DFT results

monoclinic Pt2Te3S [C2/m] by HSE06 hybrid DFT => computed layer band gap 0.80 eV
orthorhombic strontium copper oxide Sr2Cu3O5 [Cmmm], oxygen interstitial migration, ion charge: -2, path: the easiest by r²SCAN on a learned potential's paths => migration barrier 1.25 eV
beta-antimony tetroxide [C2/c], small hole polaron by r2SCAN meta-GGA => trapping energy 0.31 eV, level above valence band 0.99 eV, distortion energy 0.68 eV, hopping barrier 0.05 eV
(010)-oriented monoclinic C16H14CaN2O4 surface [C2/c], terminated by 2 H, with 2 H and C2N2 beneath, from the bulk band edges by r²SCAN+rVV10 => electron affinity 3.0 eV
AlN0.933As0.067 [P63mc], random alloy by HSE06 hybrid DFT => computed band gap with spin-orbit coupling 3.04 eV
TmTl [Pm-3m], (100) surface, ending in Tm over Tl by r2SCAN meta-GGA => work function 3.4 eV
monoclinic Cu2MgSiSe3S [Cm] by r²SCAN with HSE06 band edges => p type limit above valence band 0.15 eV, n type limit below conduction band 1.25 eV
monoclinic zirconia [P2_1/c], magnesium interstitial migration, q=+2 by r2SCAN meta-GGA => migration barrier (in all three dimensions) 2.53 eV